PtSiTi (F-43m), (001)-plane biaxial strain: +1%, cell clamped out of plane | AM05 | energy relative to the unstrained cell 3.598 meV/atom | mean in-plane stress, positive in tension 3.764 GPa
ordered Sn0.2Si0.3Ge0.5 (R3m), strained +1.5% in shear between [0001] and [1-100] | GFN1-xTB (tight binding) | energy relative to the unstrained cell 0.447 meV/atom | shear stress 0.381 GPa
Cd4HgS4Te (Imm2), (001)-plane biaxial strain: +2%, cell clamped out of plane | DFT-PBEsol | energy relative to the unstrained cell 7.637 meV/atom | mean in-plane stress, positive in tension 2.207 GPa
Zn3S2Te (I-4m2), -1.5% uniaxial strain along [001] | PET-OMat-S (machine-learned potential) | energy relative to the unstrained cell 0.694 meV/atom | uniaxial stress, positive in tension -0.600 GPa
ordered Sr0.5Ca0.5S (P4/mmm), (001)-plane biaxial strain: -1.5% | WC | energy relative to the unstrained cell 5.778 meV/atom | mean in-plane stress, positive in tension -2.401 GPa
BaCaSe4Sr2 (Cmmm), (010)-plane biaxial strain: +1.5%, cell clamped out of plane | DFT-PBEsol | energy relative to the unstrained cell 4.743 meV/atom | mean in-plane stress, positive in tension 1.624 GPa
Ag2CuMg (I4/mmm), (110)-plane biaxial strain: +2.4% | r²SCAN+SOC (remark: doubtful) | energy relative to the unstrained cell 8.079 meV/atom
FSeZn (C2), (001)-plane biaxial strain: +0.8% | r²SCAN+D3(BJ)-ATM | energy relative to the unstrained cell 0.508 meV/atom | mean in-plane stress, positive in tension 0.498 GPa
Heusler Co2MnGa (Fm-3m), +1.6% uniaxial strain along [110], other dimensions held | DFT-HSE06 (remark: doubtful) | energy relative to the unstrained cell 2.300 meV/atom | uniaxial stress, positive in tension 3.545 GPa
GeO4Ti (I-4m2), (110)-plane biaxial strain: -2.4% | rigid-ion Morse (force field) | energy relative to the unstrained cell 14.41 meV/atom | mean in-plane stress, positive in tension -9.146 GPa
Pb3S4Sn (Amm2), (001)-plane biaxial strain: +1.6%, cell clamped out of plane | rVV10 | energy relative to the unstrained cell 5.269 meV/atom | mean in-plane stress, positive in tension 1.908 GPa
Ba4BiAsO8 (Cmmm), +1.5% uniaxial strain along [100] | DFT-r2SCAN | energy relative to the unstrained cell 1.491 meV/atom | uniaxial stress, positive in tension 1.893 GPa
CHf2N2Zr (P3m1), uniaxially strained by +3% along [11-20], zero transverse strain | SevenNet-l3i5 (machine-learned potential) | energy relative to the unstrained cell 13.91 meV/atom | uniaxial stress, positive in tension 11.82 GPa
ordered Hf0.75Zr0.25O2 (P-4m2), (100)-plane biaxial strain: -0.75% | DFT (LDA) | energy relative to the unstrained cell 1.396 meV/atom | mean in-plane stress, positive in tension -2.809 GPa
CaIrO3-type GeMgO3, under uniaxial strain of +0.75% in the [010] direction | DFT-PBEsol | energy relative to the unstrained cell 0.487 meV/atom | uniaxial stress, positive in tension 2.269 GPa
Al3AsP2 (P3m1), under uniaxial strain of -0.75% in the [1-100] direction | PET-OMAD-S (machine-learned potential) | energy relative to the unstrained cell 0.374 meV/atom | uniaxial stress, positive in tension -0.779 GPa
CdMgS3Sn (P3m1), (11-20)-plane biaxial strain: +1% | DFT-r2SCAN | energy relative to the unstrained cell 1.627 meV/atom | mean in-plane stress, positive in tension 1.228 GPa
Hf2SSe5Zr (P3m1), under uniaxial strain of -1.5% in the [11-20] direction | rVV10 | energy relative to the unstrained cell 1.958 meV/atom | uniaxial stress, positive in tension -1.666 GPa
2H-GaP, (11-20)-plane biaxial strain: -0.75% | DFT (LDA) | energy relative to the unstrained cell 1.391 meV/atom | mean in-plane stress, positive in tension -1.463 GPa
C4Nb2SiTi (P3m1), under uniaxial strain of +0.8% in the [11-20] direction | SevenNet-l3i5 (machine-learned potential) | energy relative to the unstrained cell 0.337 meV/atom | uniaxial stress, positive in tension 1.018 GPa
ordered Hg0.75Zn0.25Te (Pm), under uniaxial strain of -2.4% in the [100] direction | DFT-r2SCAN | energy relative to the unstrained cell 3.760 meV/atom | uniaxial stress, positive in tension -1.486 GPa
zinc-blende SZn, (110)-plane biaxial strain: +1.6%, cell clamped out of plane | vdW-DF3-opt1 | energy relative to the unstrained cell 5.375 meV/atom | mean in-plane stress, positive in tension 2.721 GPa
kesterite Cu2S4SnZn, (001)-plane biaxial strain: +2.4% | vdW-DF3-opt1 | energy relative to the unstrained cell 5.454 meV/atom | mean in-plane stress, positive in tension 1.859 GPa
MgO (Fm-3m), +1% uniaxial strain along [001] | DFT (LDA) | energy relative to the unstrained cell 0.755 meV/atom | uniaxial stress, positive in tension 2.647 GPa
CoTa2 (I4/mcm), (110)-plane biaxial strain: +1% | PET-OMAD-S (machine-learned potential) | energy relative to the unstrained cell 2.207 meV/atom | mean in-plane stress, positive in tension 2.333 GPa
scheelite O4ScV, (001)-plane biaxial strain: -0.75% | DFT-PBEsol | energy relative to the unstrained cell 1.263 meV/atom | mean in-plane stress, positive in tension -2.655 GPa
Li2Se4SnTh (P2/m), (001)-plane biaxial strain: -2% | PET-OMat-S+D3(BJ) (machine-learned potential) | energy relative to the unstrained cell 4.945 meV/atom | mean in-plane stress, positive in tension -1.707 GPa
BiS4Sb3Te2 (Cm), under uniaxial strain of +1% in the [010] direction | r²SCAN+D3(BJ) | energy relative to the unstrained cell 0.648 meV/atom | uniaxial stress, positive in tension 0.732 GPa
CGeSi10 (P3m1), (0001)-plane biaxial strain: -1% | AM05 | energy relative to the unstrained cell 2.438 meV/atom | mean in-plane stress, positive in tension -2.051 GPa
AlIn2N4Sc (R3m), (0001)-plane biaxial strain: -1% | DFT-r2SCAN | energy relative to the unstrained cell 3.709 meV/atom | mean in-plane stress, positive in tension -5.049 GPa
CN (Pnnm), under uniaxial strain of -0.5% in the [010] direction | MACE-MPA-0+D3(BJ) (machine-learned potential) | energy relative to the unstrained cell 0.166 meV/atom | uniaxial stress, positive in tension -1.777 GPa
CaC2-type C2Sr, (001)-plane biaxial strain: -3% | DFT-PBEsol | energy relative to the unstrained cell 14.65 meV/atom | mean in-plane stress, positive in tension -4.367 GPa